We ran DFT-r2SCAN on vanadium (V, which isn't a vacancy) on Si's site next to a vacancy of C in 4H-SiC [P63mc] (on the hexagonal site of C and the quasi-cubic site of Si, net spin 0 μB at charge -1 and 1 μB at charge -2, in a metastable form at charge -1) (remark: may be a broken-symmetry spin state; such values missed their lab check) and found that its emission width at 0 K (hole capture at charge -2) is 0.35 eV.
We ran DFT-HSE06 on Ge on Si's site next to P on Si's site in β-Si3N4 [P63/m] (net spin 1 μB at charge -2 and 0 μB at charge -3) (remark: it has rearranged away from the named sites; one charge is never the lowest (negative U); the pair isn't bound at some charges; such values missed their lab check) and found that its emission width at 0 K (hole capture at charge -3) is 0.64 eV.